Simulation summary

AuAgCuIn (space group P3m1), (11-20) surface, 6.0 Å film | HSE (remark: doubtful: it includes the strain energy of another functional's geometry) | surface energy σ 0.67 J/m2
VCu2 (space group I4/mmm), (101) surface, 9.8 Å film | AM05 (remark: doubtful: it includes the strain energy of another functional's geometry) | surface energy σ 2.64 J/m2